First-principles data

transition-state theory on optB88-vdW//r2SCAN+rVV10 run on bare Mo(110), (diisopropylamino)silane adsorbed on a full inhibitor layer of (dimethylamino)trimethylsilane (bound by SiMe3(NMe2) → SiC5H14N* + ½ H2; 2.0 per nm²), less one molecule per cell,, 1.54 nm² cell (remark: not checked against measurements; with estimated vibrations) finished: Arrhenius activation energy of molecular desorption (250 °C) = 3.11 eV, log10 of the rate constant of molecular desorption in s⁻¹ (150 °C) = -18.4, log10 of the rate constant of molecular desorption in s⁻¹ (250 °C) = -11.3, log10 of the rate constant of molecular desorption in s⁻¹ (350 °C) = -6.5
r2SCAN+rVV10//rev-vdW-DF2 run on Ru–CH3C(CH)C(CH2)CH3 bond cleavage in adsorbed Ru(CH3C(CH)C(CH2)CH3) on Ru(10-11), with both fragments staying adsorbed (remark: the same calculation in rev-vdW-DF2 missed its lab check) finished: activation barrier from the adsorbed reactant = 0.41 eV
HSE06 (relaxed in HSE06) run on interstitial O in amorphous In-Ga-Zn oxide (In:Ga:Zn = 5:1:6), at a site where it rests at charge 0 as a peroxide ion, with O bonded to Zn at 2.00 Å, In at 2.18 Å, and O bonded to Zn at 2.05 Å, In at 2.20 Å, In at 2.34 Å (remark: a learned potential made the glass; not checked against measurements, and a related check on crystals missed; one site in one model; includes a lasting rearrangement of the glass) finished: transition level below conduction band (0/-1) = 0.62 eV, transition level below conduction band (-1/-2) = 1.28 eV, transition level above valence band (0/-2) = 1.33 eV, transition level above valence band (0/-1) = 1.66 eV, transition level above valence band (-1/-2) = 1.00 eV
r2SCAN+rVV10 run on borophosphosilicate glass with three B and two P to 14 Si (modelled as Si28B6P4O75), reaction P-O + H2O → P-OH + H-O of one molecule with one P-O bond, at one 1.57 Å bond picked as typical, with the attacked P bonded to 4 O, and the leaving O to 1 P and 1 Si at an angle of 127° to the bond (remark: the glass is a bond-switching model; the highest of 3 saddles; the H passes by way of another atom; a higher saddle may lie on the way) finished: calculated gap of the cell at Γ (at the transition state) = 5.19 eV
PBEsol on HSE06 geometries run on SiO2 on Si(001) under 1.5% biaxial tension, Si dangling bond (backed by three Si, a model of the Pb1 centre) (charge +1; 1.4 Å into the Si from the interface; nearest its centre are Si at 0.0 Å, Si at 2.3 Å and Si at 2.3 Å) in a stack (remark: atoms' shifts narrowly missed their lab check; one small model of the interface) finished: initial-state Si 2p binding-energy shift caused by the defect (one atom 0.0 Å from the defect's centre) = 1.44 eV, initial-state Si 2p binding-energy shift caused by the defect (one atom 2.3 Å from the defect's centre, the lower in value of 2 sorts there) = 0.58 eV, initial-state Si 2p binding-energy shift caused by the defect (one atom 2.3 Å from the defect's centre, the higher in value of 2 sorts there) = 0.68 eV, initial-state Si 2p binding-energy shift caused by the defect (one atom 2.4 Å from the defect's centre) = 0.62 eV, initial-state Si 2p binding-energy shift caused by the defect (one atom 3.1 Å from the defect's centre) = 0.64 eV, initial-state O 1s binding-energy shift caused by the defect (mean over 3 atoms 3.3 Å from the defect's centre) = 0.48 eV
LDA on r2SCAN geometries run on Re in P63/mmc, slip by 1/3[-12-10] on (10-10), under 3% compressive strain along the plane's normal, counting the work against that constant stress (remark: not checked against measurements) finished: unstable stacking fault energy (relaxed only along the normal) = 1469 mJ/m²
r2SCAN run on amorphous In-Ga-Zn oxide (In:Ga:Zn = 1:1:2), O atom (bonded to 1 In and 2 Ga; 3.37 Å from the defect) at interstitial H (charge +1; as a hydroxyl; nearest metals Zn at 2.2 Å, Zn at 2.5 Å, In at 2.6 Å, In at 2.8 Å and In at 2.8 Å) (remark: such values missed their lab check; a learned potential made the glass) finished: quadrupole coupling C_Q of ¹⁷O = -3.95 MHz, field-gradient asymmetry η = 0.60
ωB97M-V/C-PCM//B3LYP-D4 run on acid attack by aqueous H3O⁺ on Si(OH)F2-OH that hydrolyzes its Si-O bond, associative attack at 1 molar etchant, with 3 more water molecules included explicitly (remark: this method missed its lab check; probably too high, as the hydronium must stay beside the bond) finished: Gibbs energy of the product complex relative to the separated reactants (25 °C) = 39.9 kJ/mol